formula  symmetry  theory  relative energy vs. the Ia-3 polymorph [meV/atom]
indium(III) oxide  P-3m1, no. 164  r2SCAN  169.5